Calculated properties

HISS gives Sc$_{3}$AlN$_{4}$ (Amm2, #38) (remark: doubtful: the cell and its end members may not have kept one structure) an energy of mixing ΔE$_{mix}$ (reference states: AlN and ScN, both in space group P42/mnm) of 72.51 meV per atom.

HISS gives ScAl$_{3}$N$_{4}$ (Amm2, #38) (remark: doubtful: the cell and its end members may not have kept one structure) an energy of mixing ΔE$_{mix}$ (reference states: AlN and ScN, both in space group P42/mnm) of 78.10 meV per atom.